Computed values

non-crystalline InGaZnO4 formed by cooling at 270 kelvin per picosecond, O atom (bonded to 3 In; 3.48 Å from the defect) at an O vacancy (charge +2; the missing O was bonded to 3 In and 1 Ga; nearest metals In at 2.0 Å, In at 2.2 Å, Ga at 2.8 Å, In at 2.8 Å and In at 3.5 Å) by r2SCAN (remark: such values missed their lab check; a learned potential made the glass; the structure isn't a minimum in HSE06; includes a lasting rearrangement of the glass) → quadrupole coupling C_Q of ¹⁷O 3.91 MHz, field-gradient asymmetry η 0.52